Crystal & Space group & Functional & Remark & Result \\
\hline
Ca2MgY & No. 99 & PBEsol & - & bulk modulus 25 GPa \\
Sc2MoSi5 & No. 107 & LDA & - & density of states within about 0.2 eV of the Fermi level 0.553 states/eV per atom \\
SrNaN & No. 107 & SCAN & - & hole mass (harmonic mean over directions) 0.681 m_e \\
Ba2GaO3Cl & P4/nmm & GW (G0W0 from PBEsol) & - & computed smallest direct gap 3.704 eV \\
Ag2ZnSiSTe3 & Cm & r2SCAN & without LO-TO splitting & highest zone-center phonon frequency 439 cm⁻¹ \\
Ta4SiC2Sb & No. 187 & PBEsol & - & formation energy -0.48 eV per atom \\
inverse Heusler Fe2CoSi & - & HSE06 & doubtful: the run may have ended in a false, metastable or unconverged electronic or spin state & lowest optical phonon at the zone centre (negative if imaginary) -377.4 cm⁻¹ \\
Y2Na2S2TeSe & No. 38 & LDA & - & hole mass (harmonic mean over directions) 0.313 m_e; energy of mixing from YNaSSe and YNaSTe in the Cmmm structure 2.084 meV/atom \\
Zr2B & No. 160 & vdW-DF2 & - & volume 17.8 Å³ per atom \\
SrCuZn2In & No. 44 & MACE-MPA-0 (machine-learned potential) & - & formation energy -0.22 eV per atom \\
InSi2 & No. 166 & r2SCAN & - & volume 21.2 Å³ per atom \\
BaPd2Sn2 & No. 2 & PBEsol & - & density of states within about 0.4 eV of the Fermi level 0.530 states/eV per atom \\